Compound  Symmetry  Case  Method  Result
AlRu  No. 221  kink in the [1-11]-directed step bounding the (110) terrace, unreconstructed (6 5 -2) vicinal slab, 8.6 Å between kinks, 8.0 Å terraces, kink with a deficit of 0.5 Al atoms relative to the crystal and its terraces, 12-fold coordinated Al (neighbours within 3.09 Å)  DFT-PBEsol  outward displacement from the bulk site (normal to the vicinal surface) 0.03 Å; mean change in its bond lengths from the bulk 0.0 %
TiN  Fm-3m  B step (close-packed, with a triangular microfacet) on the Ti-ended (111) surface, unreconstructed, one layer high, from the vicinal (553) surface with terraces 11.2 Å wide, second lowest-energy edge termination in PBEsol at midway chemical potentials, whose least coordinated atom is Ti with 2 neighbours, with 0.33 fewer N atoms per period than the crystal and its terraces would have, mean over the Ti atoms with 3 neighbours within 2.53 Å  DFT-PBEsol  outward displacement from the bulk site (normal to the vicinal surface) -0.06 Å; mean change in its bond lengths from the bulk -3.2 %; centre of its occupied d states (relative to the Fermi level) -2.41 eV